Simulation summary

dielectric-dependent range-separated hybrid r2SCAN gives an adatom of Cu on free-standing monolayer 1T-SnS2 a most stable charge with Fermi level in mid gap of 1 e, a highest stable charge of 1 e and a lowest stable charge of -1 e.

HSE06 predicts that a freestanding InSe monolayer with one Se atom replaced by NH has a most stable charge with Fermi level in mid gap of 0.00 e and an only stable charge of 0.00 e.

r2SCAN+rVV10 gives P_S–V_S complex with both defects in the same S plane of free-standing monolayer 2H-MoS2 a most stable charge with Fermi level in mid gap of -1 e.

dielectric-dependent range-separated hybrid r2SCAN predicts that Ti_Zr defect in a free-standing 1T-ZrS2 monolayer has a most stable charge with Fermi level in mid gap of 0.00 e, a highest stable charge of 2 e and a lowest stable charge of -1 e.